First-principles data

We ran HSE06 on r²SCAN geometries on an O atom (bonded to 3 In and 1 Ga; 2.75 Å from the defect) at an O vacancy (charge +2; the missing O was bonded to 2 In and 1 Ga; nearest metals In at 2.3 Å, In at 2.5 Å, Ga at 3.0 Å, In at 3.2 Å and Ga at 3.4 Å) in glassy InGaZnO4 (remark: such values missed their lab check; a learned potential made the glass) and found that its ¹⁷O quadrupolar coupling constant C_Q is -2.41 MHz.